{"compound": "C2/c Y2SiO5(20-1) on Fm-3m CoSi2(111)", "method": "r2SCAN+rVV10", "remark": "this method missed its lab check", "static permittivity of the film along the normal": 10.6}
{"compound": "La₂Hf₂O₇(110)/Ti(0001) interface", "method": "r2SCAN+rVV10", "remark": "this method missed its lab check", "static permittivity of the film along the normal": 25.2}
{"compound": "P42/mnm MgF2(100) on Fm-3m TiC(100)", "method": "r2SCAN+rVV10", "remark": "this method missed its lab check", "static permittivity of the film along the normal": 5.37}
{"compound": "cubic LaAlO₃(110)/TaC(100) interface", "method": "r2SCAN+rVV10", "remark": "this method missed its lab check", "static permittivity of the film along the normal": 29.6}
{"compound": "SrHfO₃(010)/VN(100) interface", "method": "r2SCAN+rVV10", "remark": "this method missed its lab check", "static permittivity of the film along the normal": 28.5}
{"compound": "Pnma CaZrO3(100) on P42/mnm IrO2(100)", "method": "r2SCAN+rVV10", "remark": "this method missed its lab check", "static permittivity of the film along the normal": 27.9}
{"compound": "AlF₃(011̄2)/Ta(110) interface", "method": "r2SCAN+rVV10", "remark": "this method missed its lab check", "static permittivity of the film along the normal": 4.87}
{"compound": "SrF₂(110)/SrRuO₃(100) interface", "method": "r2SCAN+rVV10", "remark": "this method missed its lab check", "static permittivity of the film along the normal": 6.44}